Computed values

At the rev-vdW-DF2 level, GaEt3 adsorbed on W(110), with half a layer of O in threefold hollows (2×1) (coverage 0.88 per nm², intact) (remark: not checked against measurements) shows an adsorbate binding energy E_b (more negative = stronger binding) of -0.94 eV.
According to r²SCAN+rVV10, a C atom (bonded to 3 H and N; C-N 1.47 Å; one of 2 alike) of intact adsorbed Sn(NMe2)4 on bare, unpassivated (110) GaAs (coverage 0.74 per nm²) (remark: partly dissociated, with a bond stretched by over 18%) has a smallest bonded C–H distance of 1.09 Å, a maximum C–H bond length of 1.10 Å and a vertical offset Δz from the highest non-H atom of the pre-adsorption surface of 2.0 Å.
At the LAK on r²SCAN geometries level, an O atom (bonded to 3 Ga; 2.84 Å from the defect) at an O vacancy (charge 0; the missing O was bonded to 3 Ga; nearest metals Ga at 1.7 Å, Ga at 1.7 Å, Ga at 2.1 Å, Ga at 3.1 Å and Ga at 3.2 Å) in amorphous form of Ga2O3 (remark: such values missed their lab check; a learned potential made the glass) shows a C_Q(¹⁷O) of 5.88 MHz.
At the binary-encounter-Bethe (BEB) theory on G0W0 levels//ωB97X-D3(BJ) level, gaseous IrCl (name: iridium monochloride) (remark: not checked against measurements) shows a maximum total electron-impact ionization cross section of 11.1 Å² and an electron energy at the ionization cross section maximum of 66 eV.
At the binary-encounter-Bethe (BEB) theory on G0W0 levels//ωB97X-D3(BJ) level, gaseous SiMe2(OSiMe3)2 (name: octamethyltrisiloxane) (remark: not checked against measurements) shows a total ionization cross section at an incident electron energy of 12 eV of 0.795 Å², a total ionization cross section at an incident electron energy of 15 eV of 4.24 Å², a total ionization cross section at an incident electron energy of 20 eV of 13.4 Å², a total ionization cross section at an incident electron energy of 30 eV of 26.3 Å², a total ionization cross section at an incident electron energy of 50 eV of 36.4 Å² and a total ionization cross section at an incident electron energy of 70 eV of 38.4 Å².
At the r²SCAN on HSE06 geometries level, As on N's site next to interstitial H in wurtzite GaN [P63mc] (charge 0, spin 1/2, about Cs symmetry, nucleus: N with 4 Ga at 1.90 to 1.96 Å, 1.96 Å from the atom with the most spin, mean of 2 alike) (remark: this charge is never the stable one) shows a spin-up minus spin-down electron count in the atom's Voronoi cell of 0.068 electrons.
At the HSE06 (partly with r²SCAN force constants) + T-matrix and Boltzmann transport level, the Sr_Ge defect in diamond-cubic germanium (charge -2, Sr relaxed off the site, like an interstitial beside a vacancy, no free-carrier scattering, 1e20 defects/cm³) (remark: the same calculation in r2SCAN missed its lab check on dopants that give free carriers; from a small supercell, whose images affect the defect strongly; rough, as an atom is too loosely held to be harmonic) shows a relative lowering of the 300 K lattice thermal conductivity of 70 % and an additional thermal resistivity at room temperature of 35 m K/kW.
At the r²SCAN+rVV10 level, the band of the C-H stretch of CH2 bonded to C and N (the 3rd highest in wavenumber of 4 such; one mode per cell) at the reacting site after the step Si-H* + Hf(NEt2)4 → Si-Hf(NEt2)3* + HNEt2 on (2×1)-reconstructed Si(100) surface with each dimer atom capped by a single H (1.2 nm² cell) (remark: the product may have lower forms) shows a harmonic frequency of 2864 cm⁻¹, an anharmonic wavenumber ν̃_anh (Morse approximation) of 2725 cm⁻¹ and a harmonic frequency with H replaced by D of 2089 cm⁻¹.
According to r²SCAN+rVV10 on r²SCAN geometries, an extra Hf atom in amorphous Si3N4 (charge 0, mean over cells' lowest sites) (remark: not checked against measurements; a learned potential made the glass; the guest binds to a flaw of the glass in some cells) has an insertion energy relative to bulk Hf of -0.87 eV and an incorporation energy relative to an isolated Hf atom of -7.56 eV.
According to PBEsol ΔSCF on HSE06 geometries, a C atom (bonded to 1 Cl at 1.77 Å and 3 Si at 1.87 to 1.88 Å; bonded to the added Cl; 1.0 Å into the 4H-SiC from the interface at the C face (000-1) of 4H-SiC) at a C dangling bond (backed by three Si) with added Cl (charge 0; 0.1 Å into the 4H-SiC from the interface at the C face (000-1) of 4H-SiC) in a stack of SiO2 on the polar planes of SiC (4H polytype) (remark: atoms' shifts narrowly missed their lab check; one small model of the interface) has a C 1s BE shift vs. the same atom without the defect of 1.12 eV, an initial-state C 1s binding energy shift relative to the same atom in the defect-free structure of 1.28 eV and a core-hole screening contribution to the C 1s shift with respect to the same atom in the absence of the defect of -0.16 eV.
According to r²SCAN, an In atom (bonded to 5 O; 3.64 Å from the defect) at an O vacancy (charge +2; the missing O was bonded to 2 In and 1 Ga; nearest metals Ga at 2.4 Å, In at 2.4 Å, In at 2.4 Å, Zn at 3.0 Å and In at 3.6 Å) in amorphous In-Ga-Zn oxide (In:Ga:Zn = 1:2:1) (remark: such values missed their lab check, which had only other elements; a learned potential made the glass) has a ¹¹⁵In quadrupole coupling C_Q (eQV_zz/h) of -183 MHz and an electric-field-gradient (EFG) asymmetry η of 0.24.
According to r²SCAN, Re solute at the CSL-matched Cu(111)‖Ru(0001) interface (substituting for Cu 3.2 Å from the interface plane, one solute atom per 0.72 nm², matched at 13:12 surface cells, rotated by 16.1°, Ru strained by -2.7% and -2.7%) (remark: not checked against measurements; an idealized interface, with no sites tried inside the Ru) has a segregation energy relative to a substitutional site in bulk Cu (negative = favorable segregation) of -0.19 eV.